the bands' velocities (r2SCAN, with PBEsol's spin-orbit correction) gives HgAgPd2 (P4/mmm, no. 123) an unscreened plasma frequency ω_p from the r²SCAN functional of 6.00 eV.